Calculated properties

According to DFT-PBEsol, the (001) surface of Ir5Rh4 (space group Immm) (5.7 Å film) has an electronic DOS in a window of about ±0.2 eV centered on the Fermi energy of 1.455 states/eV per atom.
According to DFT-HSE06, a two-dimensional crystal of Na₂TcI₆ (space group R-3) (1 layer thick) (remark: doubtful: the cells may be in different spin or electronic states, so their differences needn't come from the stated change) has an electronic DOS in a window of about ±0.2 eV centered on the Fermi energy of 0.844 states/eV per atom.
At the MS1 level, a (100) slab of SrCuAsF (space group P4/nmm) (10.2 Å thick) shows an electronic DOS in a window of about ±0.2 eV centered on the Fermi energy of 0.265 states/eV per atom.
At the DFT-PBEsol level, a (100) slab of Ti₂Al₅ (space group C2/m) (5.7 Å thick) shows an electronic DOS in a window of about ±0.2 eV centered on the Fermi energy of 1.142 states/eV per atom.
According to DFT (LDA), La₃Cu₂Sn₂ (space group Immm) has an electronic DOS in a window of about ±0.2 eV centered on the Fermi energy of 1.012 states/eV per atom and a highest spin moment of any atom of 0.000 μB.
At the vdW-DF-C09 level, the (100) surface of BaCoO3 (space group Cmcm) (5.7 Å film) shows an electronic DOS in a window of about ±0.2 eV centered on the Fermi energy of 0.912 states/eV per atom, a spin polarisation near the Fermi level of -46.52 % and a highest spin moment of any atom of 1.328 μB.
At the DFT-HSE06 level, MnCo₅ (space group P4/mmm) shows an electronic DOS in a window of about ±0.2 eV centered on the Fermi energy of 0.288 states/eV per atom, a spin polarisation near the Fermi level of -31.00 % and a highest spin moment of any atom of 3.682 μB.
According to HSEsol, Ti₄Ni₂P₃ (space group Amm2) has an electronic DOS in a window of about ±0.2 eV centered on the Fermi energy of 0.360 states/eV per atom.
According to DFT-r2SCAN, LaRhPdGa₂ (space group P4/nmm) has an electronic DOS in a window of about ±0.2 eV centered on the Fermi energy of 0.501 states/eV per atom.
At the r2SCAN+SOC level, a (100) slab of Ni₂AgSn (space group Ama2) (6.6 Å thick) shows an electronic DOS in a window of about ±0.2 eV centered on the Fermi energy of 0.665 states/eV per atom.
According to DFT-r2SCAN, a (110) slab of Ti₅Mo (space group P-1) (10.5 Å thick) has an electronic DOS in a window of about ±0.2 eV centered on the Fermi energy of 1.389 states/eV per atom.
According to SCAN+rVV10, a (10-10) slab of Pd₆Sb₂P (space group P-62m) (12.0 Å thick) has an electronic DOS in a window of about ±0.2 eV centered on the Fermi energy of 0.444 states/eV per atom.
At the DFT-PBEsol level, Ti₂ZnGe₃ (space group Amm2) shows an electronic DOS in a window of about ±0.2 eV centered on the Fermi energy of 0.505 states/eV per atom.
According to DFT-HSE06, a (100) slab of D022 WNi₃ (5.3 Å thick) has an electronic DOS in a window of about ±0.2 eV centered on the Fermi energy of 0.638 states/eV per atom.
According to r2SCAN+rVV10, a two-dimensional crystal of ZrTi₃Se₈ (space group R-3m) (number of layers: 2) has an electronic DOS in a window of about ±0.2 eV centered on the Fermi energy of 0.138 states/eV per atom.
At the DFT-HSE06 level, a slab model of the (0001) surface of MnPt₂Ni₉ (approx. thickness: 12 Å, orientation: {111} (parent cubic basis), substitution: Fe for outermost Ni) shows an electronic DOS in a window of about ±0.2 eV centered on the Fermi energy of 0.319 states/eV per atom, a spin polarisation near the Fermi level of -8.95 % and a highest spin moment of any atom of 3.896 μB.
At the DFT-HSE06 level, a (110) slab of Pt₃AuZn₂ (space group P4/mmm) (8.0 Å thick) shows an electronic DOS in a window of about ±0.2 eV centered on the Fermi energy of 0.305 states/eV per atom.
According to DFT-PBEsol, a (110) slab of Ti₄CuGa₅ (space group P4/m) (13.1 Å thick) has an electronic DOS in a window of about ±0.2 eV centered on the Fermi energy of 0.806 states/eV per atom.
According to mBEEF, a (100) slab of Ti₂Mo₃Si₄ (space group P2₁/c) (12.3 Å thick) has an electronic DOS in a window of about ±0.2 eV centered on the Fermi energy of 0.671 states/eV per atom.
At the DFT (LDA) level, LaScAgGa (space group F-43m) shows an electronic DOS in a window of about ±0.2 eV centered on the Fermi energy of 1.103 states/eV per atom and a mean Fermi speed of 1.897 10⁵ m/s.
According to DFT-PBEsol, the (10-10) surface of SnGe3 (space group R-3) (9.0 Å film) (remark: doubtful) has an electronic DOS in a window of about ±0.2 eV centered on the Fermi energy of 0.300 states/eV per atom.
According to DFT-PBEsol, a (101) slab of Pt₅Zn₄Ga (space group P4/mmm) (8.4 Å thick) has an electronic DOS in a window of about ±0.2 eV centered on the Fermi energy of 0.286 states/eV per atom.
According to DFT-r2SCAN, MoCu₄ (space group I4/mmm) has an electronic DOS in a window of about ±0.2 eV centered on the Fermi energy of 0.401 states/eV per atom.
At the DFT-PBEsol level, a (0001) slab of Fe (space group R-3m) (19.3 Å thick) shows an electronic DOS in a window of about ±0.2 eV centered on the Fermi energy of 1.319 states/eV per atom.
At the HISS level, a (001) slab of TaAlB (space group Cmcm) (4.6 Å thick) (remark: doubtful) shows an electronic DOS in a window of about ±0.2 eV centered on the Fermi energy of 0.262 states/eV per atom.
At the MS-PBEl level, the (101) surface of NbPd2Al3 (space group P4/mmm) (11.3 Å film) (remark: doubtful) shows an electronic DOS in a window of about ±0.2 eV centered on the Fermi energy of 0.436 states/eV per atom.
At the v2-sregTM level, Hf₃Co₂Cu (space group P4/mmm) shows an electronic DOS in a window of about ±0.2 eV centered on the Fermi energy of 0.863 states/eV per atom.
According to DFT-PBEsol, a (100) slab of CoNi₂Zn (space group I4/mmm) (7.1 Å thick) has an electronic DOS in a window of about ±0.2 eV centered on the Fermi energy of 1.205 states/eV per atom and a highest spin moment of any atom of 1.893 μB.
According to DFT-PBEsol, a slab model of the (001) surface of Ca₈Mg₂Rh (thickness ≈ 13 Å, indices referred to the ordered cell, Ba substituted for the outermost Ca) has an electronic DOS in a window of about ±0.2 eV centered on the Fermi energy of 1.044 states/eV per atom.
At the DFT-r2SCAN level, a (110) slab of FeCoPt₄Ni₄ (space group P4mm) (3.8 Å thick) shows an electronic DOS in a window of about ±0.2 eV centered on the Fermi energy of 0.769 states/eV per atom and a highest spin moment of any atom of 3.395 μB.
According to DFT-HSE06, a (010) slab of Sc₂Pt₄AlSi (space group Amm2) (5.3 Å thick) (remark: doubtful) has an electronic DOS in a window of about ±0.2 eV centered on the Fermi energy of 0.431 states/eV per atom.
At the r2SCAN+rVV10 level, Y3AsS2 (space group P-3m1) shows an electronic DOS in a window of about ±0.2 eV centered on the Fermi energy of 0.357 states/eV per atom.